DFT results

At the PBEsol level, CoAl2 (I4/mmm, no. 139) (with the lattice vectors of RuAl2) shows a N(E) within ~0.2 eV of EF of 0.589 states/eV per atom, a Fermi-surface average of vF of 2.539 10⁵ m/s, a spin polarisation near the Fermi level of -47.37 % and a maximum site-projected spin moment of 0.284 μB. According to r2SCAN, TiCo4Al3 (P4/mmm, no. 123) (ε_biax = +2.4% in the (110) plane, all other strains zero) (remark: doubtful: the average over energy may be far from the value at the Fermi level itself, and can even change the other way) has a N(E) within ~0.2 eV of EF of 0.604 states/eV per atom. At the r2SCAN level, CaAg2 (Imma, no. 74) shows a N(E) within ~0.2 eV of EF of 0.364 states/eV per atom. According to HSE06, inverse Heusler Fe2CoSi (ε_biax = +3% in the (001) plane, all other strains zero) (remark: doubtful: the run may have ended in a false, metastable or unconverged electronic or spin state) has a N(E) within ~0.2 eV of EF of 0.498 states/eV per atom, a spin polarisation near the Fermi level of -50.98 % and a maximum site-projected spin moment of 3.055 μB. At the LDA level, ScPdCu3Ni (R3m, no. 160) (+1% (0001) biaxial strain) shows a N(E) within ~0.2 eV of EF of 0.441 states/eV per atom. According to r2SCAN, MnCu4ZnAlGa (P4/mmm, no. 123) (with the lattice vectors of MnCu4ZnInGa) has a N(E) within ~0.2 eV of EF of 0.312 states/eV per atom, a spin polarisation near the Fermi level of -19.30 % and a maximum site-projected spin moment of 3.881 μB. At the TPSS level, V5S4 (I4/m, no. 87) (+1% [001] uniaxial strain) shows a N(E) within ~0.2 eV of EF of 0.661 states/eV per atom. At the SG4 level, Ba4Pd (Fdd2, no. 43) shows a N(E) within ~0.2 eV of EF of 0.879 states/eV per atom. At the vdW-DF-cx level, magnesium plumbide (Fm-3m, no. 225) (remark: doubtful) shows a N(E) within ~0.2 eV of EF of 0.063 states/eV per atom. According to MS1, dicalcium cuprate (Immm, no. 71) (20 GPa) has a N(E) within ~0.2 eV of EF of 0.106 states/eV per atom. At the vdW-DF-C09 level, CdIrNiGa (F-43m, no. 216) shows a N(E) within ~0.2 eV of EF of 0.509 states/eV per atom, a Fermi-surface average of vF of 4.976 10⁵ m/s, a C11 of 173.0 GPa, a C12 of 185.7 GPa and a C44 of 57.35 GPa. According to WC, palladium silicide (P63/mmc, no. 194) (20 GPa) has a N(E) within ~0.2 eV of EF of 0.402 states/eV per atom. According to LDA, SnZr2Se3Te3 (P3m1, no. 156) has a N(E) within ~0.2 eV of EF of 0.198 states/eV per atom. At the AM05 level, TiMo2 (Fd-3m, no. 227) (with the lattice vectors of ZrMo2) shows a N(E) within ~0.2 eV of EF of 0.609 states/eV per atom. At the PBEsol level, RhPd3 (Pmmn, no. 59) (remark: doubtful) shows a N(E) within ~0.2 eV of EF of 1.755 states/eV per atom. At the vdW-DF-C09 level, TaPtSe2Te2 (P-3m1, no. 164) shows a N(E) within ~0.2 eV of EF of 0.474 states/eV per atom, an isotropic shear modulus μ (Hill approximation) of 31.12 GPa, an E_Hill of 77.73 GPa, a C11 of 137.1 GPa, a C12 of 40.67 GPa and a C13 of 32.84 GPa. At the LDA level, Cd2SnS2Te (P-3m1, no. 164) shows a N(E) within ~0.2 eV of EF of 0.162 states/eV per atom. According to PBEsol, AlV4Mo5 (P4/mmm, no. 123) has a N(E) within ~0.2 eV of EF of 1.004 states/eV per atom. According to LDA, TaCo2Al5 (I4/mmm) has a N(E) within ~0.2 eV of EF of 0.205 states/eV per atom. According to PBEsol, alpha-tantalum hemicarbide (P-3m1, no. 164) (-1.5% (11-20) biaxial strain) has a N(E) within ~0.2 eV of EF of 0.244 states/eV per atom, an elastic strain energy of 11.67 meV/atom and an average in-plane normal stress (+ tensile, − compressive) of -8.854 GPa. At the HSE06 level, Pd2AgCu2In (P-6m2, no. 187) shows a N(E) within ~0.2 eV of EF of 0.246 states/eV per atom. At the SCAN+rVV10 level, Co5Ge (P-3m1, no. 164) shows a N(E) within ~0.2 eV of EF of 0.708 states/eV per atom, a spin polarisation near the Fermi level of -54.47 % and a maximum site-projected spin moment of 2.019 μB. At the BLYP level, CoPd3Sn4 (P-3m1) (on the lattice of CoCu3Sn4) shows a N(E) within ~0.2 eV of EF of 0.454 states/eV per atom. According to rev-vdW-DF2, SbOI3 (C2/m, no. 12) has a N(E) within ~0.2 eV of EF of 0.526 states/eV per atom. According to r²SCAN+D3(BJ), VClBr3 (Pmn21, no. 31) (remark: doubtful: the run may have ended in a false, metastable or unconverged electronic or spin state) has a N(E) within ~0.2 eV of EF of 0.924 states/eV per atom and a maximum site-projected spin moment of 1.124 μB. According to WC, Rh7Al (Fm-3m, no. 225) has a N(E) within ~0.2 eV of EF of 0.989 states/eV per atom. In the lab, SrRuO3 (perovskite, Pnma) shows an ordered moment of 1.4 μB (for Ru, neutron diffraction). At the r2SCAN level, cubic SRO (Pm-3m, no. 221) shows a N(E) within ~0.2 eV of EF of 0.235 states/eV per atom, a spin polarisation near the Fermi level of -63.75 % and a maximum site-projected spin moment of 1.515 μB. According to TM, Sr2FeZnO6 (Fm-3m) has a N(E) within ~0.2 eV of EF of 0.456 states/eV per atom, a spin polarisation near the Fermi level of -79.33 % and a maximum site-projected spin moment of 2.318 μB. According to r2SCAN, Sc2MnRh3 (P-3m1) has a N(E) within ~0.2 eV of EF of 0.268 states/eV per atom, a spin polarisation near the Fermi level of 3.81 % and a maximum site-projected spin moment of 4.036 μB. According to vdW-DF2, Ga3AlPBi3 (Pmm2, no. 25) has a N(E) within ~0.2 eV of EF of 0.079 states/eV per atom. At the SCAN+rVV10 level, Y3ZnN (P4/mmm, no. 123) shows a N(E) within ~0.2 eV of EF of 0.902 states/eV per atom. At the r²SCAN+SOC level, VNb2S3Se3 (P3m1, no. 156) (with the lattice vectors of TaNb2S3Se3) shows a N(E) within ~0.2 eV of EF of 0.609 states/eV per atom, a maximum site-projected spin moment of 1.353 μB and a largest single-atom μ_orb (magnitude) of 0.023 μB.